{"compound": "gaseous Cu(acac)", "system": "name: (acetylacetonato)copper", "method": "binary-encounter-Bethe (BEB) theory on Hartree-Fock orbitals with an ωB97M-V threshold", "remark": "not checked against measurements; its ionization threshold is unsure; Hartree-Fock's electronic state may differ from DFT's", "total electron-impact ionization cross section at 10 eV [Å²]": 0.366, "total electron-impact ionization cross section at 12 eV [Å²]": 0.829, "total electron-impact ionization cross section at 15 eV [Å²]": 1.81, "total electron-impact ionization cross section at 20 eV [Å²]": 4.64, "total electron-impact ionization cross section at 30 eV [Å²]": 9.44, "total electron-impact ionization cross section at 50 eV [Å²]": 14.2}
{"compound": "gaseous InH3(OMe2)", "system": "name: (dimethyl ether)trihydridoindium", "method": "binary-encounter-Bethe (BEB) theory on Hartree-Fock orbitals with an ωB97M-V threshold", "remark": "not checked against measurements", "total electron-impact ionization cross section at 10 eV [Å²]": 0.0874, "total electron-impact ionization cross section at 12 eV [Å²]": 0.859, "total electron-impact ionization cross section at 15 eV [Å²]": 2.08, "total electron-impact ionization cross section at 20 eV [Å²]": 4.55, "total electron-impact ionization cross section at 30 eV [Å²]": 8.26, "total electron-impact ionization cross section at 50 eV [Å²]": 11.5}
{"compound": "gaseous AsCl", "system": "name: arsenic monochloride", "method": "binary-encounter-Bethe (BEB) theory on Hartree-Fock orbitals with an ωB97M-V threshold", "remark": "not checked against measurements", "total electron-impact ionization cross section at 10 eV [Å²]": 0.243, "total electron-impact ionization cross section at 12 eV [Å²]": 0.723, "total electron-impact ionization cross section at 15 eV [Å²]": 1.78, "total electron-impact ionization cross section at 20 eV [Å²]": 3.61, "total electron-impact ionization cross section at 30 eV [Å²]": 5.79, "total electron-impact ionization cross section at 50 eV [Å²]": 7.20}
{"compound": "gaseous MgCp(NCO)", "system": "name: (cyclopentadienyl)(isocyanato)magnesium", "method": "binary-encounter-Bethe (BEB) theory on Hartree-Fock orbitals with an ωB97M-V threshold", "remark": "not checked against measurements", "total electron-impact ionization cross section at 10 eV [Å²]": 0.221, "total electron-impact ionization cross section at 12 eV [Å²]": 1.08, "total electron-impact ionization cross section at 15 eV [Å²]": 2.50, "total electron-impact ionization cross section at 20 eV [Å²]": 5.69, "total electron-impact ionization cross section at 30 eV [Å²]": 10.9, "total electron-impact ionization cross section at 50 eV [Å²]": 15.4}
{"compound": "gaseous SnCl3(StBu)", "system": "name: (tert-butanethiolato)trichlorotin", "method": "binary-encounter-Bethe (BEB) theory on Hartree-Fock orbitals with an ωB97M-V threshold", "remark": "not checked against measurements", "total electron-impact ionization cross section at 10 eV [Å²]": 0.0814, "total electron-impact ionization cross section at 12 eV [Å²]": 0.494, "total electron-impact ionization cross section at 15 eV [Å²]": 2.75, "total electron-impact ionization cross section at 20 eV [Å²]": 8.73, "total electron-impact ionization cross section at 30 eV [Å²]": 17.2, "total electron-impact ionization cross section at 50 eV [Å²]": 24.1}
{"compound": "gaseous YCl2(SMe)", "system": "name: dichloro(methanethiolato)yttrium", "method": "binary-encounter-Bethe (BEB) theory on Hartree-Fock orbitals with an ωB97M-V threshold", "remark": "not checked against measurements; Hartree-Fock's electronic state may differ from DFT's", "total electron-impact ionization cross section at 10 eV [Å²]": 0.135, "total electron-impact ionization cross section at 12 eV [Å²]": 0.772, "total electron-impact ionization cross section at 15 eV [Å²]": 3.06, "total electron-impact ionization cross section at 20 eV [Å²]": 7.19, "total electron-impact ionization cross section at 30 eV [Å²]": 12.3, "total electron-impact ionization cross section at 50 eV [Å²]": 16.1}
{"compound": "gaseous Zn(acac)2", "system": "name: bis(acetylacetonato)zinc", "method": "binary-encounter-Bethe (BEB) theory on Hartree-Fock orbitals with an ωB97M-V threshold", "remark": "not checked against measurements", "total electron-impact ionization cross section at 10 eV [Å²]": 0.559, "total electron-impact ionization cross section at 12 eV [Å²]": 1.35, "total electron-impact ionization cross section at 15 eV [Å²]": 3.06, "total electron-impact ionization cross section at 20 eV [Å²]": 8.40, "total electron-impact ionization cross section at 30 eV [Å²]": 17.4, "total electron-impact ionization cross section at 50 eV [Å²]": 26.1}
{"compound": "gaseous Pd(acac)2", "system": "name: bis(acetylacetonato)palladium", "method": "binary-encounter-Bethe (BEB) theory on Hartree-Fock orbitals with an ωB97M-V threshold", "remark": "not checked against measurements; Hartree-Fock's electronic state may differ from DFT's", "total electron-impact ionization cross section at 10 eV [Å²]": 0.454, "total electron-impact ionization cross section at 12 eV [Å²]": 1.20, "total electron-impact ionization cross section at 15 eV [Å²]": 3.20, "total electron-impact ionization cross section at 20 eV [Å²]": 9.19, "total electron-impact ionization cross section at 30 eV [Å²]": 19.3, "total electron-impact ionization cross section at 50 eV [Å²]": 28.7}
{"compound": "gaseous MoCl5(OMe2)", "system": "name: pentachloro(dimethyl ether)molybdenum", "method": "binary-encounter-Bethe (BEB) theory on Hartree-Fock orbitals with an ωB97M-V threshold", "remark": "not checked against measurements; its ionization threshold is unsure; Hartree-Fock's electronic state may differ from DFT's", "total electron-impact ionization cross section at 10 eV [Å²]": 0.167, "total electron-impact ionization cross section at 12 eV [Å²]": 0.580, "total electron-impact ionization cross section at 15 eV [Å²]": 2.91, "total electron-impact ionization cross section at 20 eV [Å²]": 8.79, "total electron-impact ionization cross section at 30 eV [Å²]": 17.2, "total electron-impact ionization cross section at 50 eV [Å²]": 24.4}
{"compound": "gaseous GeHMeCl", "system": "name: chlorohydrido(methyl)germanium", "method": "binary-encounter-Bethe (BEB) theory on Hartree-Fock orbitals with an ωB97M-V threshold", "remark": "not checked against measurements", "total electron-impact ionization cross section at 10 eV [Å²]": 0.227, "total electron-impact ionization cross section at 12 eV [Å²]": 0.538, "total electron-impact ionization cross section at 15 eV [Å²]": 1.70, "total electron-impact ionization cross section at 20 eV [Å²]": 4.11, "total electron-impact ionization cross section at 30 eV [Å²]": 7.33, "total electron-impact ionization cross section at 50 eV [Å²]": 9.67}
{"compound": "gaseous WBr4", "system": "name: tungsten tetrabromide", "method": "binary-encounter-Bethe (BEB) theory on Hartree-Fock orbitals with an ωB97M-V threshold", "remark": "not checked against measurements; Hartree-Fock's electronic state may differ from DFT's", "total electron-impact ionization cross section at 10 eV [Å²]": 0.372, "total electron-impact ionization cross section at 12 eV [Å²]": 0.876, "total electron-impact ionization cross section at 15 eV [Å²]": 3.50, "total electron-impact ionization cross section at 20 eV [Å²]": 8.69, "total electron-impact ionization cross section at 30 eV [Å²]": 14.7, "total electron-impact ionization cross section at 50 eV [Å²]": 18.9}
{"compound": "gaseous HfCp(OH)3", "system": "name: (cyclopentadienyl)trihydroxohafnium", "method": "binary-encounter-Bethe (BEB) theory on Hartree-Fock orbitals with an ωB97M-V threshold", "remark": "not checked against measurements; Hartree-Fock's electronic state may differ from DFT's", "total electron-impact ionization cross section at 10 eV [Å²]": 0.319, "total electron-impact ionization cross section at 12 eV [Å²]": 1.01, "total electron-impact ionization cross section at 15 eV [Å²]": 2.54, "total electron-impact ionization cross section at 20 eV [Å²]": 6.34, "total electron-impact ionization cross section at 30 eV [Å²]": 12.3, "total electron-impact ionization cross section at 50 eV [Å²]": 17.7}
{"compound": "gaseous WBr2", "system": "name: tungsten dibromide", "method": "binary-encounter-Bethe (BEB) theory on Hartree-Fock orbitals with an ωB97M-V threshold", "remark": "not checked against measurements; Hartree-Fock's electronic state may differ from DFT's", "total electron-impact ionization cross section at 10 eV [Å²]": 0.186, "total electron-impact ionization cross section at 12 eV [Å²]": 0.729, "total electron-impact ionization cross section at 15 eV [Å²]": 2.98, "total electron-impact ionization cross section at 20 eV [Å²]": 6.42, "total electron-impact ionization cross section at 30 eV [Å²]": 10.2, "total electron-impact ionization cross section at 50 eV [Å²]": 12.7}
{"compound": "gaseous VBr4", "system": "name: vanadium tetrabromide", "method": "binary-encounter-Bethe (BEB) theory on Hartree-Fock orbitals with an ωB97M-V threshold", "remark": "not checked against measurements; its ionization threshold is unsure; Hartree-Fock's electronic state may differ from DFT's", "total electron-impact ionization cross section at 10 eV [Å²]": 0.162, "total electron-impact ionization cross section at 12 eV [Å²]": 0.717, "total electron-impact ionization cross section at 15 eV [Å²]": 3.19, "total electron-impact ionization cross section at 20 eV [Å²]": 7.97, "total electron-impact ionization cross section at 30 eV [Å²]": 13.5, "total electron-impact ionization cross section at 50 eV [Å²]": 17.5}
{"compound": "gaseous GaCl2(SMe)", "system": "name: dichloro(methanethiolato)gallium", "method": "binary-encounter-Bethe (BEB) theory on Hartree-Fock orbitals with an ωB97M-V threshold", "remark": "not checked against measurements", "total electron-impact ionization cross section at 10 eV [Å²]": 0.0320, "total electron-impact ionization cross section at 12 eV [Å²]": 0.424, "total electron-impact ionization cross section at 15 eV [Å²]": 2.03, "total electron-impact ionization cross section at 20 eV [Å²]": 5.57, "total electron-impact ionization cross section at 30 eV [Å²]": 10.3, "total electron-impact ionization cross section at 50 eV [Å²]": 14.1}
{"compound": "gaseous Cu(acac)2", "system": "name: bis(acetylacetonato)copper", "method": "binary-encounter-Bethe (BEB) theory on Hartree-Fock orbitals with an ωB97M-V threshold", "remark": "not checked against measurements; Hartree-Fock's electronic state may differ from DFT's", "total electron-impact ionization cross section at 10 eV [Å²]": 0.446, "total electron-impact ionization cross section at 12 eV [Å²]": 1.20, "total electron-impact ionization cross section at 15 eV [Å²]": 2.95, "total electron-impact ionization cross section at 20 eV [Å²]": 8.33, "total electron-impact ionization cross section at 30 eV [Å²]": 17.5, "total electron-impact ionization cross section at 50 eV [Å²]": 26.3}